DFT-r2SCAN gives Pu3Pb [Pm-3m] a magnetic moment of 4.54 μB per atom.
DFT-r2SCAN predicts that CeTi2O6 [C2/c] has a magnetic moment of 0.00 μB per atom.
r²SCAN+rVV10 gives Ba2CaBr6 [I4/m] a magnetic moment of 0.00 μB per atom.
r²SCAN+rVV10 gives NaLuSe2 [R-3m] a magnetic moment of 0.00 μB per atom.
r²SCAN+rVV10 gives Li6Ge2C6Te5 [R-3m] a magnetic moment of 0.00 μB per atom.
DFT-r2SCAN gives Sc5Ga3 [I4/mcm] a magnetic moment of 0.11 μB per atom.
DFT-r2SCAN gives SrNi5Si2P [Cmcm] a magnetic moment of 0.00 μB per atom.
DFT-r2SCAN predicts that TaMo3B2C2 [Amm2] has a magnetic moment of 0.00 μB per atom.
DFT-r2SCAN predicts that NdMnGe [Pnma] (remark: 4f moments left out) has a magnetic moment of 0.00 μB per atom.
DFT-PBE predicts that Sr2CaRuO6 [P2_1/c] has a magnetic moment of 0.00 μB per atom.
DFT-r2SCAN predicts that CoPd4P [Cmcm] has a magnetic moment of 0.38 μB per atom.
PBE+U gives NiFeO(AsO4) [C2/c] a magnetic moment of 0.00 μB per atom.
vdW-DF3-opt2 predicts that TlOsOBr4 [C2/m] has a magnetic moment of 0.00 μB per atom.
r²SCAN+rVV10 predicts that RbAu2Br6Cl [P-1] has a magnetic moment of 0.00 μB per atom.
DFT-PBEsol predicts that HgThF6 [P21/m] has a magnetic moment of 0.00 μB per atom.
HSEsol gives K2AgTaS4 [Fddd] a magnetic moment of 0.00 μB per atom.